Simulation summary

When a C atom (in C3H7Si; bonded to 2 H and 2 C) of reacted Si(nPr)Cl3 (split into C3H7Si (on W) and 3 × Cl (on W)) on uncovered (110) face of tungsten (coverage 0.88 per nm²) is calculated with RPBE ΔSCF on r2SCAN+rVV10 geometries (remark: not checked against measurements; other products may be lower; a charge-transfer final state, so the main line may lie higher), the core-level C 1s binding-energy shift (relative to C bonded to 2 H and 2 C in gaseous Si(nPr)Cl3, after adding the adsorbate-free surface's work function) is -1.37 eV.

When a C atom (in C4H11OSi; bonded to 2 H, O and C) of the adsorbed product of the step O-H* + SiMe3(OEt) → O-SiMe2(OEt)* + CH4 on amorphous SiO2 with 4.1 OH per nm² (coverage 0.69 per nm²) is calculated with PBEsol ΔSCF on r2SCAN+rVV10 geometries (remark: not checked against measurements; one small patch, and a learned potential made the glass; the surface is metastable, as it has a lower form; the product may have lower forms), the core-level C 1s binding-energy shift (relative to C bonded to 2 H, O and C in gaseous SiMe3(OEt)) is -0.03 eV.

When a C atom (in C10H10Co2O4; bonded to O and Co, and to Ir of the surface) of reacted dicobalt hexacarbonyl tert-butylacetylene (split into C10H10Co2O4 (on Ir), CO (on Ir and O) and CO2 (with O from the slab, with no bond to the surface)) on Ir(111) slab with a p(2×2) array of O adatoms in threefold fcc positions (¼ monolayer) (coverage 0.98 per nm²) is calculated with r2SCAN ΔSCF on r2SCAN+rVV10 geometries (remark: not checked against measurements; other products may be lower), the core-level C 1s binding-energy shift (relative to C bonded to O and Co in gaseous CCTBA, after adding the adsorbate-free surface's work function) is -1.85 eV, the initial-state part of the C 1s shift (relative to C bonded to O and Co in gaseous CCTBA, after adding the adsorbate-free surface's work function) is 0.97 eV and the final-state (screening) part of the C 1s shift (relative to C bonded to O and Co in gaseous CCTBA, after adding the adsorbate-free surface's work function) is -2.82 eV.

We ran RPBE ΔSCF on r2SCAN+rVV10 geometries on a C atom (in C2H5Zn; bonded to 3 H and C) of reacted ZnEt2 (split into C2H5Zn (on Al) and C2H5 (on Al)) on bare Al(111) (coverage 0.91 per nm²) (remark: not checked against measurements; other products may be lower; a charge-transfer final state, so the main line may lie higher) and found that its C 1s binding energy shift relative to C bonded to 3 H and C in gas-phase diethylzinc, after adding the work function of the adsorbate-free surface is -1.75 eV.

We ran PBEsol ΔSCF on r2SCAN+rVV10 geometries on a C atom (bonded to 2 H, C and Ga, and to Hf of the surface) of intact adsorbed GaEt3 on hydroxylated (-111) surface of monoclinic HfO2 with 2.3 terminal and 2.3 bridging OH groups per nm² (coverage 0.76 per nm²) (remark: not checked against measurements) and found that its core-level C 1s binding-energy shift (relative to C bonded to 2 H, C and Ga in gaseous GaEt3) is -1.24 eV.

We ran r2SCAN ΔSCF on r2SCAN+rVV10 geometries on a C atom (in CH3; bonded to 3 H, and to 2 Ru of the surface) of reacted SiHMe3 (split into C2H6Si (on Ru), H (on Ru) and CH3 (on Ru)) on bare (110) face of RuAl (coverage 1.00 per nm²) (remark: not checked against measurements; other products may be lower) and found that its core-level C 1s binding-energy shift (relative to C bonded to 3 H and Si in gaseous SiHMe3, after adding the adsorbate-free surface's work function) is -1.43 eV, its initial-state part of the C 1s shift (relative to C bonded to 3 H and Si in gaseous SiHMe3, after adding the adsorbate-free surface's work function) is 1.85 eV and its final-state (screening) part of the C 1s shift (relative to C bonded to 3 H and Si in gaseous SiHMe3, after adding the adsorbate-free surface's work function) is -3.28 eV.

We ran PBEsol ΔSCF on r2SCAN geometries on a complex of the N interstitial and C at a substitutional site in Si (charge -1, atom: C with 4 Si at 1.94 to 2.02 Å, part of the defect) (remark: such values missed their lab check; one k-point can split like atoms by about 0.3 eV) and found that its C 1s core-level binding energy shift relative to substitutional C on the Si site in charge state 0 is -0.68 eV.

We ran r2SCAN ΔSCF on r2SCAN+rVV10 geometries on a C atom (bonded to H and 2 C; one of 4 alike) of intact adsorbed benzotriazole on Mo(110)-(2×1)-O (θ = 1/2, 3-fold hollow sites) (coverage 0.89 per nm²) (remark: not checked against measurements) and found that its core-level C 1s binding-energy shift (relative to C bonded to H and 2 C in gaseous benzotriazole, 1.38 and 1.40 Å from its heavy neighbours, after adding the adsorbate-free surface's work function) is -1.23 eV, its initial-state part of the C 1s shift (relative to C bonded to H and 2 C in gaseous benzotriazole, 1.38 and 1.40 Å from its heavy neighbours, after adding the adsorbate-free surface's work function) is 1.29 eV and its final-state (screening) part of the C 1s shift (relative to C bonded to H and 2 C in gaseous benzotriazole, 1.38 and 1.40 Å from its heavy neighbours, after adding the adsorbate-free surface's work function) is -2.52 eV.

We ran PBEsol ΔSCF on r2SCAN+rVV10 geometries on a C atom (bonded to 3 H and In, and to Ti of the surface) of intact adsorbed InMe3 on bare, unpassivated (001) surface of the C54 polymorph of TiSi2 (coverage 0.64 per nm²) (remark: not checked against measurements; the thin slab distorts; the surface is metastable, as it has a lower form; at best metastable, as a reacted form is lower) and found that its C 1s XPS chemical shift vs. gas-phase In(CH3)3 (C bonded to 3 H and In) after adding the surface's pre-adsorption work function is -1.99 eV.

We ran r2SCAN ΔSCF on r2SCAN+rVV10 geometries on a C atom (bonded to 3 H and Si) of intact adsorbed SiMe2(NMe2)2 on adsorbate-free cubic-phase TaN(100) with structural distortion (coverage 0.65 per nm²) (remark: not checked against measurements; the thin slab distorts; the surface is metastable, as it has a lower form; partly dissociated, with a bond stretched by over 18%; the slab is probably too thin, so it may be 0.4 eV off; the hole is probably overscreened in this small cell) and found that its EB(C 1s) + Φ(adsorbate-free surface) − EB(C 1s, C bonded to 3 H and Si in SiMe2(NMe2)2 gas) is -0.89 eV and its final-state (screening) part of the C 1s shift (relative to C bonded to 3 H and Si in gaseous SiMe2(NMe2)2, after adding the adsorbate-free surface's work function) is -1.68 eV.

We ran PBEsol ΔSCF on r2SCAN+rVV10 geometries on a C atom (bonded to 3 H and C; one of 8 alike) of intact adsorbed Ti(OiPr)4 on hydroxylated α-Al2O3(0001) (15.3 bridging OH/nm²) (coverage 0.73 per nm²) (remark: not checked against measurements) and found that its core-level C 1s binding-energy shift (relative to C bonded to 3 H and C in gaseous Ti(OiPr)4) is -0.62 eV.

When a C atom (bonded to H and 2 C, and to Al of the surface; one of 2 alike) of intact adsorbed RuCp2 on bare (10-10) face of AlN (coverage 1.08 per nm²) is calculated with PBEsol ΔSCF on r2SCAN+rVV10 geometries (remark: not checked against measurements; partly dissociated, with a bond stretched by over 18%), the core-level C 1s binding-energy shift (relative to C bonded to H, 2 C and Ru in gaseous RuCp2) is -0.69 eV.

We ran r2SCAN ΔSCF on r2SCAN+rVV10 geometries on a C atom (in C4H9O; bonded to 2 H and 2 C; one of 2 alike) of reacted butanal (turned into C4H9O (with H from the slab, on Si)) on H:Si0.5Ge0.5(100)-(2×1) with both atoms of every dimer singly H-terminated (coverage 0.82 per nm²) (remark: not checked against measurements; one random arrangement of the alloy; other products may be lower) and found that its core-level C 1s binding-energy shift (relative to C bonded to 2 H and 2 C in gaseous butanal, 1.52 and 1.52 Å from its heavy neighbours) is -1.68 eV, its initial-state part of the C 1s shift (relative to C bonded to 2 H and 2 C in gaseous butanal, 1.52 and 1.52 Å from its heavy neighbours) is -0.07 eV and its final-state (screening) part of the C 1s shift (relative to C bonded to 2 H and 2 C in gaseous butanal, 1.52 and 1.52 Å from its heavy neighbours) is -1.61 eV.

When a C atom (bonded to H and 2 C, and to Ru of the surface) of intact adsorbed Pt(MeCp)Me3 on Ru(0001)-p(2×2)-O (θ = 1/4, hcp sites) (coverage 0.99 per nm²) is calculated with PBEsol ΔSCF on r2SCAN+rVV10 geometries (remark: not checked against measurements; partly dissociated, with a bond stretched by over 18%), the core-level C 1s binding-energy shift (relative to C bonded to H, 2 C and Pt in gaseous Pt(MeCp)Me3, 1.41, 1.43 and 2.33 Å from its heavy neighbours, after adding the adsorbate-free surface's work function) is -1.52 eV.

When a C atom (bonded to 3 H and Pt; 5.5 Å above the adsorbate-free surface's top heavy atom; one of 2 alike) of intact adsorbed Pt(MeCp)Me3 on (111)-oriented CoSi2 with a bare surface ending in the atomic planes Si, Co, Si (coverage 0.91 per nm²) is calculated with PBEsol ΔSCF on r2SCAN+rVV10 geometries (remark: not checked against measurements; a charge-transfer final state, so the main line may lie higher), the C 1s core-level shift (CLS) referenced to C bonded to 3 H and Pt in a free MeCpPtMe3 molecule, with the adsorbate-free substrate's work function added is 0.17 eV.

We ran r2SCAN ΔSCF on r2SCAN+rVV10 geometries on a C atom (in C12H30HfN3; bonded to 2 H, N and C; one of 6 alike) of the adsorbed product of the step N-H* + Hf(NEt2)4 → N-Hf(NEt2)3* + HNEt2 on β-Si3N4(0001) surface with 6.0 NH2 and 6.0 NH groups per nm² (coverage 0.67 per nm²) (remark: not checked against measurements; the product may have lower forms) and found that its core-level C 1s binding-energy shift (relative to C bonded to 2 H, N and C in gaseous Hf(NEt2)4) is -1.20 eV, its initial-state part of the C 1s shift (relative to C bonded to 2 H, N and C in gaseous Hf(NEt2)4) is -0.39 eV and its final-state (screening) part of the C 1s shift (relative to C bonded to 2 H, N and C in gaseous Hf(NEt2)4) is -0.81 eV.